Calculated properties

| compound | space group | system | method | remark | result |
|---|---|---|---|---|---|
| ordered Sn0.5Si0.5O2 | Cmmm, no. 65 | +1.6% uniaxial strain parallel to [100] | PBEsol | - | wavenumber of the lowest-lying optical phonon at the Brillouin zone centre (negative if imaginary) 144.2 1/cm; ε_∞ (isotropic average) 4.112 |
| Re2SSe3 | P3m1 | - | LDA | - | formation energy from the elements -0.2 eV/atom |
| ordered W0.5Mo0.5Te2 | P-6m2, no. 187 | +1.6% uniaxial strain parallel to [1-100] | GW (G0W0@PBE) | doubtful | calculated minimum direct band gap 1.674 eV |
| PtNiSi2 | P2_1, no. 4 | under biaxial strain of +1% in the (001) plane | PBEsol | doubtful | E_strain 1.667 meV atom⁻¹ |